LAK on r2SCAN geometries predicts that a Zn atom (bonded to 4 O; to 5 O without the defect; 3.51 Å from the defect) at an O vacancy with one H 4.2 Å away (charge -1; as H on metal; the missing O was bonded to 1 Ga and 3 Zn; the metals nearest to the vacant site are Zn at 1.4 Å, Zn at 1.4 Å, Zn at 1.6 Å, Zn at 3.4 Å and Zn at 3.4 Å) in amorphous multicomponent oxide with In, Ga and Zn cations in a mole ratio of 1:3:6 (remark: such values missed their lab check; a learned potential made the glass; metals trap two of the electrons, and in HSE06 such forms are almost never as stable as charge +1) has a quadrupole coupling C_Q of ⁶⁷Zn of -26.8 MHz. LAK on r2SCAN geometries gives a Zn atom (bonded to 4 O; 3.33 Å from the defect) at an O vacancy (charge +2; the missing O was bonded to 4 Zn; nearest metals Zn at 1.9 Å, Zn at 2.0 Å, Zn at 2.3 Å, Zn at 2.4 Å and Ga at 2.9 Å) in amorphous Ga-Zn-O with Ga:Zn = 1:5 (remark: such values missed their lab check; a learned potential made the glass; the sign means little, as η is near 1) a quadrupole coupling C_Q of ⁶⁷Zn of -16.7 MHz.